DFT results

According to r2SCAN meta-GGA, the Lu_Ti defect in L12 TiRh₃ (12.5% Lu-doped) has a lattice constant a of 3.840 Å, a mean distance from the doped site to its 12 nearest neighbours of 2.787 Å and a change in volume per atom of 1.574 %. At the DFT-LDA level, ordered Ba₀.₂₅Sr₀.₅Ca₀.₂₅S (#65) (remark: doubtful: it includes the strain energy of another functional's geometry) shows an energy of formation of -2.3 eV/atom. According to r2SCAN meta-GGA, the Bᵢ⁰ defect in La3 N6 W2 (#139) (33-atom host supercell) has a density of states within about 0.4 eV of the Fermi level of 0.253 states/eV per atom. At the DFT (PBEsol) level, MnAl5 (P21/m) shows a density of states within about 0.4 eV of the Fermi level of 0.563 states/eV per atom. At the r2SCAN meta-GGA level, Ga4 Sc1 Zr1 (#216) shows a lattice constant a of 7.427 Å. At the DFT (PBEsol) level, Hf6FeSn2 (P-62m) shows an energy of formation of -0.4 eV/atom. At the DFT (PBEsol) level, the (100) surface of As2 In5 N2 P1 (#44) (7.8 Å slab) shows a calculated band gap of 0.7 eV. At the optB88-vdW level, the V_La⁰ defect in K1 La1 Se4 Si1 (#4) (28-atom supercell, elemental reference states) (remark: doubtful: it includes the strain energy of another functional's geometry) shows a defect formation energy of 7.8 eV. According to DFT-LDA, the (001) surface of As1 Ba1 Cu1 (#198) (13.2 Å slab) has an ionization energy of 3.2 eV. According to HSEsol, a sheet of Hf3S2SeTe3 (R3) (1 layer) has a calculated band gap of 0.4 eV. According to DFT (PBEsol), a (10-10) film of Nb2CoAl3 (about 13 Å thick (on the ordered crystal's own axes), with Si for the outermost Al) has a mean distance to the nearest neighbour of 2.524 Å, a height between the outermost atoms of 11.64 Å and a distance from a replaced site to the nearest atom of the rest of the film of 2.283 Å. At the PET-OMAD-S (machine-learned potential) level, the (110) surface of Au1 Ru1 Ta1 (#107) (9.3 Å slab) shows a surface energy of 1.9 J/m2. According to r2SCAN+D3(BJ)-ATM, Al2 As4 B1 In1 (#160) has a calculated band gap of 0.0 eV. According to r2SCAN meta-GGA, CoPt3Cu2 (Pmm2) has a density of states within about 0.2 eV of the Fermi level of 0.791 states/eV per atom, a spin polarisation near the Fermi level of -32.91 % and a largest spin moment on one atom of 2.179 μB. According to rVV10, the Cu_Ag defect in Ag1 S2 (#69) (on 1 of 10 sublattice sites) has a density of states within about 0.4 eV of the Fermi level of 0.197 states/eV per atom. According to r2SCAN meta-GGA, the W_Si defect in β-Y₂Si₂O₇ (#12) (on 1 of 6 sublattice sites) has a substitution energy of 5.4 eV.